First-principles data

## CsFeGaF6 (P312, No. 149), (11-20) surface, 8.1 Å thin film
r2SCAN+rVV10 results
CBM depth below vacuum: 3.3 eV

## V2IrTe6 (C2/m, No. 12), (100) surface, 9.6 Å thin film
LDA results
electronic DOS in a window of about ±0.2 eV centered on the Fermi energy: 0.867 states/eV per atom
spin polarization near the Fermi level: 67.52 %
largest on-site spin moment: 1.570 μ_B

## Nb2VAu2 (I4/mmm, No. 139)
AM05 results
electronic DOS in a window of about ±0.4 eV centered on the Fermi energy: 0.743 states/eV per atom

## ScPdAuAg (I-4m2, No. 119), neutral Pd vacancy defect, 32-atom host supercell, chemical potentials taken from the elemental phases
r2SCAN+SOC results
remark: doubtful: it includes the strain energy of another functional's geometry
defect formation enthalpy ΔH_f: 1.8 eV

## Sc2InN3 (P4/nmm, No. 129), (100) surface, 9.6 Å thin film
TASK results
VBM depth below vacuum: 3.1 eV

## InAlPo2 (I4/mcm)
PBEsol results
second-order elastic constant C44: 20.88 GPa
maximum zone-centre phonon frequency ω_max of the modelled cell: 291.2 1/cm
Poisson's ratio ν_H in the Hill approximation: 0.253
polycrystalline longitudinal elastic wave velocity v_l: 2.638 km s⁻¹
transverse sound velocity v_t of the polycrystalline aggregate: 1.518 km s⁻¹
Debye temperature Θ_D from the average sound velocity: 160.2 K

## GeSi7 (P2/c, No. 13), substitutional P impurity at the Ge site, substituted fraction x = 1/4
r2SCAN results
cell parameter a: 7.705 angstrom
b: 5.449 angstrom
c lattice constant: 8.608 angstrom
average distance from the dopant site to its 4 nearest neighbors: 2.343 angstrom
change in average atomic volume: -1.153 %

## MgY4AuZn2 (R-3m, No. 166), substitutional Ag impurity at the Mg site, substituted fraction x = 1/4
PBEsol results
electronic DOS in a window of about ±0.4 eV centered on the Fermi energy: 0.842 states/eV per atom